Mg2Si2AsP3 (C2, no. 5), O-on-As substitution (O_{As}) | DFT-HSE06 | (+/0) level relative to the valence band maximum 1.17 eV | (+/0) level's depth below the conduction band minimum 0.76 eV | (0/-) level relative to the valence band maximum 1.42 eV | (0/-) level's depth below the conduction band minimum 0.51 eV